## gamma-sodium hexafluorozirconate(IV)
r2SCAN shifted to the HSE06 gap results
refractive index (589 nm, 28° from c): 1.45
refractive index for 589 nm light polarised at an angle of 23° to the a-axis: 1.46
refractive index at 589 nm for light polarized along b: 1.46

## TlBa2Cu2AmO7 in Pmm2, #25
r2SCAN+U results
Fermi-level DOS projected onto Tl 6s orbitals (per eV per Tl atom): 0.001
Fermi-level DOS projected onto Tl 6p orbitals (per eV per Tl atom): 0.00
Fermi-level DOS projected onto Ba 5d orbitals (per eV per Ba atom): 0.001
Fermi-level DOS projected onto Cu 3d orbitals (per eV per Cu atom): 0.070
Fermi-level DOS projected onto Am 6d orbitals (per eV per Am atom): 0.004
Fermi-level DOS projected onto Am 5f orbitals (per eV per Am atom): 1.00

## CaCeAc2P4 in P2/m, #10
r2SCAN+rVV10 results
average electron effective mass: 0.55 m₀

## TiMn4Al3 in P4/mmm, #123
r2SCAN results
zz component of the Ti electric-field-gradient tensor in its principal axis system: 1.90 ×10²¹ V/m²
asymmetry parameter η of the Ti EFG tensor: 0.00
Ti quadrupolar coupling magnitude: 11.3 MHz
highest nuclear quadrupole resonance frequency of titanium: 2.43 MHz

## Ba4Pt3Cu in Pmm2, #25
r2SCAN results
zz component of the Cu electric-field-gradient tensor in its principal axis system: -5.23 ×10²¹ V/m²
asymmetry parameter η of the Cu EFG tensor: 0.95
Cu quadrupolar coupling magnitude: 27.8 MHz
highest nuclear quadrupole resonance frequency of copper: 15.9 MHz

## La6Si2BiTe3 in C2/m, #12
r2SCAN+rVV10 results
ħω_p (intraband, unscreened): 2.55 eV
minimum unscreened ħω_p over polarizations: 2.38 eV
lowest plasmon frequency: 0.67 eV
interband threshold energy Eib: 0.69 eV
photon-energy span of the clear window above the plasmon: 0.02 eV
opaque-surface solar absorptance α_sol: 65 %

## RbK2Tl3Cl6 in C2/m, #12
r2SCAN+rVV10 results
E_hull: 23 meV atom⁻¹
cohesive energy of the solid: 3.19 eV atom⁻¹
ρ_calc: 4.27 g/cm3
energy of formation including the spin-orbit interaction: -1.682 eV atom⁻¹

## Mn7SbO8(AsO4) in Imma
r2SCAN+U results
a-axis hole effective mass: 3.8 m₀